formula & symmetry & case & theory & result \\
\hline
orthorhombic Cd$_{2}$Hg$_{2}$STe$_{3}$ & Pmm2 & neutral Hg monovacancy (V$_\text{Hg}$) (next to 4 Te), 32-atom cell, from the pure elements & MACE-MPA-0 (machine-learned potential) & formation energy 0.89 eV \\
orthorhombic Ba$_{2}$CaF$_{6}$(0 1 0) surface & Immm & 5.9 Å film & r2SCAN+SOC & theoretical band gap 6.34 eV \\
LaCoN3 & P-1 & - & DFT-PBEsol & volume 15.0 Å³/atom \\
CsNa2H3 & Immm & (010) surface, 9.5 Å film & TPSS & electron affinity 0.72 eV \\
orthorhombic Ca$_{2}$CdAsBi(0 1 0) surface & Cmc2$_{1}$ & 8.1 Å film & DFT-HSE06 & mean distance to the nearest neighbour 2.813 Å; distance between the film's outermost nuclei 6.351 Å; shortest distance between two atoms 2.633 Å \\
orthorhombic Ba$_{5}$Rh$_{2}$Au & Fmmm & - & DFT-HSE06 & density of states within about 0.4 eV of the Fermi level 0.527 states/eV per atom \\
tetragonal Sc$_{2}$PtSn(1 1 0) surface & P4/mmm & 6.9 Å film & optPBE-vdW & work function 3.91 eV \\
monoclinic RbBeCl$_{3}$ & C2/m & - & DFT-PBEsol & theoretical widest gap near the Fermi level 5.599 eV; theoretical gap between filled and empty levels 5.599 eV \\